Computed values

The neutral Au vacancy (V_Au) (site 3 of 3) in Au₃Pd [Pmm2] (32-atom cell) was studied in optPBE-vdW, where its D(E) averaged from about 0.4 eV below to about 0.4 eV above EF equals 0.399 states/eV per atom.
A (110) slab of ZnAg₂La₃ [P4/mmm] (7.9 Å film) was studied in DFT (PBEsol), where its workfunction equals 3.08 eV.